Simulation summary

DFT (r2SCAN) run on ZrSc₇Sb₄ (I-42m) finished: DOS within ~0.4 eV of E_F = 0.781 states/eV per atom, Γ-point frequency of the computational cell's topmost phonon branch = 279.6 cm⁻¹, ΔE_mix vs. P4/nmm Sc₂Sb and P4/nmm Zr₂Sb = -6.071 meV/atom